Computed values

DFT (r2SCAN) run on interstitial C at the Σ5 (310)[001] symmetric tilt grain boundary in CsCl-type RuAl, one solute atom per 0.84 nm² (remark: not checked against measurements) finished: solute-induced change in the work of separation per solute atom in the Rice-Wang model, lowest-energy site on either fracture surface (negative = embrittling) = -0.47 eV, change in the Griffith work of interfacial separation due to the solute (most stable site on either fracture surface) = -0.09 J m⁻², E(solute at its most stable site on either fracture surface) − E(solute on an interstitial site in bulk RuAl) = -1.29 eV
RPBE run on Cu (fcc) sigma-3 (111)[1-10] symmetric tilt grain boundary containing Ta, solute coverage of one atom per 0.66 nm² (remark: only its sign in r2SCAN was checked against measurements) finished: solute-induced change in the work of separation per solute atom in the Rice-Wang model, lowest-energy site on either fracture surface (negative = embrittling) = -0.01 eV
DFT (PBEsol) run on Zr segregated to the coincidence interface between Cu(111) and Ru(0001), 0.72 nm² of interface per solute atom, supercell with 13:12 surface cells, rotation angle 16.1°, in-plane strains in Ru of -2.7% and -2.7% (remark: the same calculation in r2SCAN missed its lab check; an idealized interface, with no sites tried inside the Ru; the conductor would break within itself first) finished: change in ideal work of separation per segregant atom, Rice-Wang thermodynamic model, segregant on the Cu fracture surface (negative if embrittling) = 0.78 eV
DFT (r2SCAN) run on atom of sulfur replacing aluminum at the coincidence interface joining the (111) face of Al3Sc to the (0001) face of titanium, 0.87 nm² of interface per solute atom, supercell with 1:4 surface cells, rotation angle 0°, in-plane strains in Ti of -1.6% and -1.6% (remark: this method missed its lab check; an idealized interface, with no sites tried inside the Ti; the conductor would break within itself first) finished: Rice-Wang ΔW_sep per solute, solute retained on the cleaved Al3Sc surface (< 0 embrittling) = -0.49 eV, ΔW_sep/A, solute on the Al3Sc fracture surface = -0.09 J m⁻²
DFT (PBEsol) run on Cu occupying an Al site at the coincidence-site-lattice Σ9 (221)[1-10] symmetric tilt boundary in CsCl-type NiAl, solute coverage of one atom per 0.74 nm² (remark: not checked against measurements; the cut leaves faces that lie above the crystal's plain ones) finished: solute-induced change in the work of separation per solute atom in the Rice-Wang model, lowest-energy site on either fracture surface (negative = embrittling) = 0.00 eV
DFT (r2SCAN) run on N at the coincidence interface of Ir(111) with N-terminated WC-type TaN(0001), one solute per 1.02 nm² of interface, lattice-matched at 16:13 surface cells with a 13.9° twist, mismatch strain of 2.7% and 2.7% taken up by TaN (remark: this method missed its lab check; an idealized interface, with no sites tried inside the TaN; the fracture surfaces are metastable) finished: change in ideal work of separation per segregant atom, Rice-Wang thermodynamic model, segregant on the Ir fracture surface (negative if embrittling) = -2.37 eV, change in work of separation per unit area (solute on the Ir fracture surface) = -0.37 J m⁻²
RPBE run on Rh (fcc) sigma-3 (112)[1-10] symmetric tilt grain boundary containing Ti, solute coverage of one atom per 0.71 nm² (remark: only its sign in r2SCAN was checked against measurements) finished: solute-induced change in the work of separation per solute atom in the Rice-Wang model, lowest-energy site on either fracture surface (negative = embrittling) = -0.32 eV
DFT (r2SCAN) run on W_Al at the Σ3 (111)[1-10] STGB in CsCl-type RhAl, solute coverage of one atom per 0.61 nm² (remark: not checked against measurements; the fracture surfaces are metastable) finished: solute-induced change in the work of separation per solute atom in the Rice-Wang model, lowest-energy site on either fracture surface (negative = embrittling) = -1.42 eV, change in the Griffith work of interfacial separation due to the solute (most stable site on either fracture surface) = -0.37 J m⁻², surface segregation energy from a substitutional site in bulk RhAl, solute at its most stable site on either fracture surface (negative if bound) = -1.95 eV
DFT (PBEsol) run on Si substituting for Sc at the coincidence interface of Al3Sc(111) with Ta-terminated WC-type TaN(0001), one solute atom per 0.87 nm², matched at 1:4 surface cells, rotated by 0°, TaN strained by -1.6% and -1.6% (remark: the same calculation in r2SCAN missed its lab check; an idealized interface, with no sites tried inside the TaN; the conductor would break within itself first) finished: Rice-Wang ΔW_sep per solute, solute retained on the cleaved Al3Sc surface (< 0 embrittling) = 0.21 eV
RPBE run on interstitial H at the Σ3 (111)[1-10] symmetric tilt grain boundary in CsCl-type IrAl, one solute atom per 0.62 nm² (remark: not checked against measurements; the fracture surfaces are metastable) finished: solute-induced change in the work of separation per solute atom in the Rice-Wang model, lowest-energy site on either fracture surface (negative = embrittling) = -0.95 eV
RPBE run on W at the Σ3 (112)[1-10] symmetric tilt grain boundary of bcc Mo, solute coverage of one atom per 0.73 nm² (remark: only its sign in r2SCAN was checked against measurements) finished: solute-induced change in the work of separation per solute atom in the Rice-Wang model, lowest-energy site on either fracture surface (negative = embrittling) = 0.00 eV
DFT (PBEsol) run on sigma-9 (114)[1-10] symmetric tilt grain boundary in bcc W containing B, solute coverage of one atom per 0.85 nm² (remark: only its sign in r2SCAN was checked against measurements) finished: solute-induced change in the work of separation per solute atom in the Rice-Wang model, lowest-energy site on either fracture surface (negative = embrittling) = 0.46 eV
DFT (PBEsol) run on interfacial Co in the Mo(110)/SiO2(0001) coincidence interface (crystalline SiO2, α-quartz structure, O-terminated), one solute per 1.19 nm² of interface, lattice-matched at 17:6 surface cells with a 4.7° twist, mismatch strain of -0.9% and -4.3% taken up by SiO2 (remark: the same calculation in r2SCAN missed its lab check; an idealized interface, with no sites tried inside the SiO2; the partner has distorted; the conductor would break within itself first; the fracture surfaces are metastable; the bare oxygen-rich face may have a lower form) finished: change in ideal work of separation per segregant atom, Rice-Wang thermodynamic model, segregant on the Mo fracture surface (negative if embrittling) = -0.88 eV
RPBE run on interstitial N at the coincidence interface of NiAl(110) with O-terminated α-quartz SiO2(0001), one solute per 1.74 nm² of interface, lattice-matched at 15:8 surface cells with a 30° twist, mismatch strain of 2.9% and 0.8% taken up by SiO2 (remark: the same calculation in r2SCAN missed its lab check; an idealized interface, with no sites tried inside the SiO2; the partner has distorted; the fracture surfaces are metastable; the conductor would break within itself first; the bare oxygen-rich face may have a lower form) finished: Rice-Wang ΔW_sep per solute, solute retained on the cleaved NiAl surface (< 0 embrittling) = -0.45 eV
RPBE run on C on the Si site at the (101) twin boundary in MnP-type NiSi, solute coverage of one atom per 1.01 nm² (remark: not checked against measurements; the fracture surfaces are metastable) finished: solute-induced change in the work of separation per solute atom in the Rice-Wang model, lowest-energy site on either fracture surface (negative = embrittling) = -1.01 eV
DFT (r2SCAN) run on Cl substituting for Si at the Σ5 (310)[001] symmetric tilt grain boundary in fluorite CoSi2, one solute atom per 0.89 nm² (remark: not checked against measurements; a lower, rearranged form isn't counted; the host has moments that may be an artifact; the fracture surfaces are metastable) finished: solute-induced change in the work of separation per solute atom in the Rice-Wang model, lowest-energy site on either fracture surface (negative = embrittling) = -2.59 eV, change in the Griffith work of interfacial separation due to the solute (most stable site on either fracture surface) = -0.46 J m⁻², surface segregation energy from a substitutional site in bulk CoSi2, solute at its most stable site on either fracture surface (negative if bound) = -4.86 eV
DFT (PBEsol) run on Cl-for-Mo substitution at the CSL interface of tetragonal MoSi2(110) and WC-type TaN(0001) (Ta-terminated), one solute per 0.71 nm² of interface, lattice-matched at 4:9 surface cells with a 0.1° twist, mismatch strain of 2.8% and 2.5% taken up by TaN (remark: the same calculation in r2SCAN missed its lab check; an idealized interface, with no sites tried inside the TaN; the conductor would break within itself first) finished: Rice-Wang ΔW_sep per solute, solute retained on the cleaved TaN surface (< 0 embrittling) = -5.34 eV
RPBE run on interstitial H at the C54-TiSi2(001)/Ti-terminated TiN(111) coincidence interface, solute density one per 1.38 nm², 7:19 coincidence cell, 4.2° rotation, TiN strained by -3.1% and -3.6%, cell setting with a shortest and c longest (remark: the same calculation in r2SCAN missed its lab check; an idealized interface, with no sites tried inside the TiN; the host has moments that may be an artifact; the interface was relaxed in a higher electronic state; the conductor would break within itself first) finished: Rice-Wang ΔW_sep per solute, solute retained on the cleaved TiSi2 surface (< 0 embrittling) = 0.21 eV
DFT (r2SCAN) run on P substituting for Mo at the (112)[1-10] symmetric tilt grain boundary in C11b MoSi2, one solute atom per 0.82 nm² (remark: not checked against measurements) finished: solute-induced change in the work of separation per solute atom in the Rice-Wang model, lowest-energy site on either fracture surface (negative = embrittling) = -2.04 eV, change in the Griffith work of interfacial separation due to the solute (most stable site on either fracture surface) = -0.40 J m⁻², surface segregation energy from a substitutional site in bulk MoSi2, solute at its most stable site on either fracture surface (negative if bound) = -4.67 eV
DFT (PBEsol) run on interstitial F at the coincidence interface of C54 TiSi2(001) with Ru(0001), one solute atom every 0.79 nm², ruthenium strained 2% and 1.4% to fit a 1:3 ratio of surface cells at 29.9° rotation, in the setting with a shortest and c longest (remark: the same calculation in r2SCAN missed its lab check; an idealized interface, with no sites tried inside the Ru; the conductor would break within itself first) finished: change in ideal work of separation per segregant atom, Rice-Wang thermodynamic model, segregant on the Ru fracture surface (negative if embrittling) = -2.66 eV
rev-vdW-DF2 run on sulfur at the coherent interface between copper (111) and bilayer hexagonal BN, one solute per 0.66 nm² of interface, lattice-matched at 1:1 surface cells with a 0° twist, mismatch strain of 0.7% and 0.7% taken up by BN (remark: the same calculation in r2SCAN missed its lab check; an idealized interface, with no sites tried inside the BN; includes a transfer of charge that parted faces wouldn't have) finished: Rice-Wang ΔW_sep per solute, solute retained on the cleaved BN surface (< 0 embrittling) = 2.94 eV
DFT (r2SCAN) run on C atom at the [1-210]-axis symmetric tilt grain boundary on the (10-12) plane of hcp Ru, solute coverage of one atom per 0.69 nm² (remark: only its sign was checked against measurements) finished: free-surface minus interface segregation energy per solute atom (Rice-Wang, negative = embrittling), with the solute at its as-cleaved surface site = -0.39 eV, segregation-induced change in ideal work of fracture per unit area, solute staying at its as-cleaved site = -0.09 J m⁻²
DFT (PBEsol) run on S substituting for Si at the coincidence interface of B20 CoSi(001) with Ta-terminated WC-type TaN(0001), one solute per 1.54 nm² of interface, lattice-matched at 8:21 surface cells with a 0° twist, mismatch strain of -0.5% and -1.5% taken up by TaN (remark: the same calculation in r2SCAN missed its lab check; an idealized interface, with no sites tried inside the TaN; the interface was relaxed in a higher electronic state; the conductor would break within itself first) finished: Rice-Wang ΔW_sep per solute, solute retained on the cleaved CoSi surface (< 0 embrittling) = -0.39 eV
RPBE run on B-for-Si substitution at the CSL interface of tetragonal WSi2(110) and WC-type TaN(0001) (Ta-terminated), one solute per 0.71 nm² of interface, lattice-matched at 4:9 surface cells with a 0.2° twist, mismatch strain of 3.1% and 2.3% taken up by TaN (remark: the same calculation in r2SCAN missed its lab check; an idealized interface, with no sites tried inside the TaN; the conductor would break within itself first) finished: Rice-Wang ΔW_sep per solute, solute retained on the cleaved WSi2 surface (< 0 embrittling) = 0.89 eV
DFT (PBEsol) run on interstitial C at the coherent interface of C54 TiSi2(001) with O-terminated α-quartz SiO2(0001), solute density one per 0.59 nm², 1:1 coincidence cell, 0.1° rotation, SiO2 strained by -2.9% and -3.4%, cell setting with a shortest and c longest (remark: the same calculation in r2SCAN missed its lab check; an idealized interface, with no sites tried inside the SiO2; the conductor would break within itself first; the fracture surfaces are metastable; the bare oxygen-rich face may have a lower form) finished: Rice-Wang ΔW_sep per solute, solute retained on the cleaved TiSi2 surface (< 0 embrittling) = -0.29 eV
DFT (r2SCAN) run on F at the coincidence interface of Cu(111) with O-terminated α-quartz SiO2(0001), one solute atom per 0.66 nm², matched at 4:1 surface cells, rotated by 0°, SiO2 strained by 2.8% and 2.8% (remark: this method missed its lab check; an idealized interface, with no sites tried inside the SiO2; the fracture surfaces are metastable; the conductor would break within itself first; the bare oxygen-rich face may have a lower form) finished: change in ideal work of separation per segregant atom, Rice-Wang thermodynamic model, segregant on the Cu fracture surface (negative if embrittling) = -0.97 eV, change in work of separation per unit area (solute on the Cu fracture surface) = -0.23 J m⁻²
DFT (r2SCAN) run on S at the coincidence interface of Cu(111) with Ta-terminated trigonal Ta2N(0001), one solute atom per 0.72 nm², matched at 13:9 surface cells, rotated by 13.9°, Ta2N strained by -1.2% and -1.2% (remark: this method missed its lab check; an idealized interface, with no sites tried inside the Ta2N; the conductor would break within itself first) finished: Rice-Wang ΔW_sep per solute, solute retained on the cleaved Ta2N surface (< 0 embrittling) = -3.55 eV, ΔW_sep/A, solute on the Ta2N fracture surface = -0.79 J m⁻²
DFT (r2SCAN) run on Mg at the coincidence interface of Cu(111) with β-Si3N4(0001), one solute atom per 0.50 nm², matched at 9:1 surface cells, rotated by 0°, Si3N4 strained by -0.3% and -0.3% (remark: this method missed its lab check; an idealized interface, with no sites tried inside the Si3N4; the conductor would break within itself first; the fracture surfaces are metastable) finished: change in ideal work of separation per segregant atom, Rice-Wang thermodynamic model, segregant on the Cu fracture surface (negative if embrittling) = -0.06 eV, change in work of separation per unit area (solute on the Cu fracture surface) = -0.02 J m⁻²
DFT (r2SCAN) run on N segregated to the coincidence interface between Ru(0001) and Si-terminated 3C-SiC(111), one solute per 0.76 nm² of interface, lattice-matched at 4:3 surface cells with a 30° twist, mismatch strain of 1.4% and 1.4% taken up by SiC (remark: this method missed its lab check; an idealized interface, with no sites tried inside the SiC; includes a transfer of charge that parted faces wouldn't have) finished: Rice-Wang ΔW_sep per solute, solute retained on the cleaved SiC surface (< 0 embrittling) = -1.02 eV, ΔW_sep/A, solute on the SiC fracture surface = -0.22 J m⁻²
DFT (PBEsol) run on Cu at the coincidence interface of Ru(0001) with N-terminated TiN(111), one solute atom per 1.01 nm², matched at 16:13 surface cells, rotated by 13.9°, TiN strained by 0.3% and 0.3% (remark: the same calculation in r2SCAN missed its lab check; an idealized interface, with no sites tried inside the TiN) finished: Rice-Wang ΔW_sep per solute, solute retained on the cleaved TiN surface (< 0 embrittling) = -0.58 eV
RPBE run on chlorine substituted for silicon at the coincidence interface between silicon-terminated CoSi2(111) and titanium (0001), 0.86 nm² of interface per solute atom, supercell with 7:12 surface cells, rotation angle 10.9°, in-plane strains in Ti of -2.2% and -2.2% (remark: the same calculation in r2SCAN missed its lab check; an idealized interface, with no sites tried inside the Ti; the partner has distorted; the fracture surfaces are metastable; the interface was relaxed in a higher electronic state; the conductor would break within itself first) finished: change in ideal work of separation per segregant atom, Rice-Wang thermodynamic model, segregant on the Ti fracture surface (negative if embrittling) = -2.92 eV
DFT (PBEsol) run on interstitial H at the metastable form of the coincidence interface of Si-terminated NiSi2(111) with O-terminated α-quartz SiO2(0001), one solute per 0.88 nm² of interface, lattice-matched at 7:4 surface cells with a 19.1° twist, mismatch strain of 2.4% and 2.4% taken up by SiO2 (remark: the same calculation in r2SCAN missed its lab check; an idealized interface, with no sites tried inside the SiO2; the partner has distorted; the clean interface may be only metastable; the fracture surfaces are metastable; the conductor would break within itself first; the bare oxygen-rich face may have a lower form) finished: Rice-Wang ΔW_sep per solute, solute retained on the cleaved NiSi2 surface (< 0 embrittling) = -0.43 eV